Crystal & Space group & Case & Functional & Remark & Result \\
\hline
hexagonal ZnLuAg & #189 & - & AM05 & doubtful & electronic DOS in a window of about ±0.2 eV centered on the Fermi energy 0.592 states/eV per atom \\
tetragonal Cu3Ni & #139 & - & r²SCAN & - & electronic DOS in a window of about ±0.2 eV centered on the Fermi energy 0.436 states/eV per atom; average Fermi velocity 5.753 10⁵ m/s; direction-averaged ωp 6.264 eV; basal-plane Drude plasma energy ħω_p 6.099 eV; bare c-axis plasma frequency ωp,c 6.582 eV; bulk resistivity × MFP, directional mean 8.196 10⁻¹⁶ Ω m² \\
tetragonal TiZr2Mg & #123 & - & r²SCAN & - & electronic DOS in a window of about ±0.2 eV centered on the Fermi energy 0.805 states/eV per atom; average Fermi velocity 2.796 10⁵ m/s \\
LaIrAs & I41md & +2% biaxial strain in the (100) plane, other dimensions held & MN15-L & - & electronic DOS in a window of about ±0.2 eV centered on the Fermi energy 0.517 states/eV per atom \\
white tin (tin) & - & +1% uniaxial strain along [100] & GGA-PBEsol & - & electronic DOS in a window of about ±0.2 eV centered on the Fermi energy 0.468 states/eV per atom; average Fermi velocity 12.78 10⁵ m/s; E_strain 0.188 meV atom⁻¹; axial stress under uniaxial loading (tensile positive) 0.257 GPa \\
hexagonal CuInCa2P2 & #187 & on the lattice of Ca2AuCuP2 & GGA-PBEsol & - & electronic DOS in a window of about ±0.2 eV centered on the Fermi energy 0.453 states/eV per atom \\
trigonal InAl2AsBi2 & #156 & on the lattice of InAl2AsSb2 & GGA-PBEsol & - & electronic DOS in a window of about ±0.2 eV centered on the Fermi energy 0.108 states/eV per atom \\
tetragonal titanium diantimonide (TiSb2) & #139 & - & HSE & - & electronic DOS in a window of about ±0.2 eV centered on the Fermi energy 0.490 states/eV per atom; average Fermi velocity 6.398 10⁵ m/s \\
monoclinic AgAuSb4 & #10 & - & HSE & doubtful: the k-mesh, or the interpolation on it, may be too coarse & electronic DOS in a window of about ±0.2 eV centered on the Fermi energy 0.383 states/eV per atom \\
YHfGa6 & P4/mmm & - & HSE & doubtful & electronic DOS in a window of about ±0.2 eV centered on the Fermi energy 0.158 states/eV per atom \\
CsCl-type ruthenium monosilicide & #221 & -1.2% uniaxial strain along [111] & HSE & - & electronic DOS in a window of about ±0.2 eV centered on the Fermi energy 0.126 states/eV per atom; E_strain 1.351 meV atom⁻¹; axial stress under uniaxial loading (tensile positive) -3.038 GPa \\
hexagonal PdPtZr2Ge2 & #187 & - & mBEEF & - & electronic DOS in a window of about ±0.2 eV centered on the Fermi energy 0.723 states/eV per atom \\
orthorhombic MoVTi2N2 & #44 & -1% uniaxial strain along [001] & r2SCAN+rVV10 & - & electronic DOS in a window of about ±0.2 eV centered on the Fermi energy 0.644 states/eV per atom; E_strain 0.716 meV atom⁻¹; axial stress under uniaxial loading (tensile positive) -1.963 GPa \\
orthorhombic Pt2Nb & #71 & +1.6% biaxial strain in the (001) plane & r2SCAN+SOC & - & electronic DOS in a window of about ±0.2 eV centered on the Fermi energy 0.584 states/eV per atom; average Fermi velocity 5.708 10⁵ m/s; E_strain 11.91 meV atom⁻¹; average in-plane stress (tensile positive) 7.278 GPa \\
cubic SnTi3 & #221 & +1.6% biaxial strain in the (001) plane, other dimensions held & BEEF-vdW & - & electronic DOS in a window of about ±0.2 eV centered on the Fermi energy 1.582 states/eV per atom; average Fermi velocity 1.854 10⁵ m/s; E_strain 5.544 meV atom⁻¹; average in-plane stress (tensile positive) 3.450 GPa \\
monoclinic CuGeSiP3 & #8 & - & DFT-LDA & - & electronic DOS in a window of about ±0.2 eV centered on the Fermi energy 0.082 states/eV per atom \\
tetragonal NiLaGe & #129 & - & GGA-PBEsol & - & electronic DOS in a window of about ±0.2 eV centered on the Fermi energy 0.843 states/eV per atom; elastic stiffness constant C11 138.8 GPa; elastic stiffness constant C12 49.96 GPa; elastic stiffness constant C13 42.47 GPa; elastic stiffness constant C33 95.55 GPa; elastic stiffness constant C44 -5.07 GPa \\
WTiMo2C4 & Pmm2 & - & DFT-LDA & - & electronic DOS in a window of about ±0.2 eV centered on the Fermi energy 0.550 states/eV per atom \\
orthorhombic ZrWSi2 & #44 & - & rMS-RPBEl & - & electronic DOS in a window of about ±0.2 eV centered on the Fermi energy 0.356 states/eV per atom; average Fermi velocity 5.453 10⁵ m/s \\
tetragonal Al2Cu2NiRhZr2 & #115 & - & r²SCAN & - & electronic DOS in a window of about ±0.2 eV centered on the Fermi energy 0.591 states/eV per atom \\
orthorhombic CuPt2Y2 & #71 & - & r2SCAN+rVV10 & doubtful: the average over energy may be far from the value at the Fermi level itself, and can even change the other way & electronic DOS in a window of about ±0.2 eV centered on the Fermi energy 0.503 states/eV per atom \\
orthorhombic W5Ta & #65 & -3.6% uniaxial strain along [001], other dimensions held & HSE & - & electronic DOS in a window of about ±0.2 eV centered on the Fermi energy 0.259 states/eV per atom; E_strain 35.62 meV atom⁻¹; axial stress under uniaxial loading (tensile positive) -20.35 GPa \\
cubic AlNiFeTi & #216 & +4.5% biaxial strain in the (001) plane, other dimensions held & GGA-PBEsol & - & electronic DOS in a window of about ±0.2 eV centered on the Fermi energy 0.704 states/eV per atom; average Fermi velocity 2.567 10⁵ m/s; spin polarisation near the Fermi level 18.44 %; highest spin moment of any atom 0.682 μ_B; E_strain 54.95 meV atom⁻¹; average in-plane stress (tensile positive) 14.68 GPa \\
trigonal Ti2MoSiC4 & #156 & - & HSE & - & electronic DOS in a window of about ±0.2 eV centered on the Fermi energy 0.280 states/eV per atom \\
cubic InCuNiHf & #216 & -3% biaxial strain in the (001) plane & GGA-PBEsol & - & electronic DOS in a window of about ±0.2 eV centered on the Fermi energy 0.423 states/eV per atom; average Fermi velocity 4.103 10⁵ m/s; E_strain 12.17 meV atom⁻¹; average in-plane stress (tensile positive) -4.474 GPa \\
Mo2P3 & P-6m2 & +0.75% biaxial strain in the (0001) plane & HISS & - & electronic DOS in a window of about ±0.2 eV centered on the Fermi energy 0.131 states/eV per atom; E_strain 1.765 meV atom⁻¹; average in-plane stress (tensile positive) 2.471 GPa \\
monoclinic SnHgAu2SeTe3 & #8 & - & r²SCAN & doubtful: this method may have relaxed the cell to another structure than the given one & electronic DOS in a window of about ±0.2 eV centered on the Fermi energy 0.043 states/eV per atom \\
rhombohedral CuK2RbCsAs2 & #160 & - & TPSS & - & electronic DOS in a window of about ±0.2 eV centered on the Fermi energy 0.545 states/eV per atom; spin polarisation near the Fermi level -65.28 %; highest spin moment of any atom 0.176 μ_B \\
tetragonal Pd3ScMg2 & #123 & - & HSE & - & electronic DOS in a window of about ±0.2 eV centered on the Fermi energy 0.344 states/eV per atom \\
PbGe & P3m1 & - & BLYP & - & electronic DOS in a window of about ±0.2 eV centered on the Fermi energy 0.489 states/eV per atom \\
AlB2-type titanium diboride & - & -2.25% uniaxial strain along [11-20] & optB86b-vdW & - & electronic DOS in a window of about ±0.2 eV centered on the Fermi energy 0.135 states/eV per atom; E_strain 8.879 meV atom⁻¹; axial stress under uniaxial loading (tensile positive) -14.83 GPa \\
W3NbC2N2 & Pmm2 & - & r²SCAN & - & electronic DOS in a window of about ±0.2 eV centered on the Fermi energy 0.255 states/eV per atom \\